Simulation summary

1. tetragonal Ta4CoNi (P4/mcc): DFT-r2SCAN electric field gradient (EFG) Vzz at tantalum nuclei 9.49 ×10²¹ V/m², ηQ(Ta) 0.73, absolute value of the nuclear quadrupole coupling constant of tantalum 727 MHz, max. NQR freq. (Ta) 147 MHz, electric field gradient (EFG) Vzz at cobalt nuclei 0.81 ×10²¹ V/m², ηQ(Co) 0.00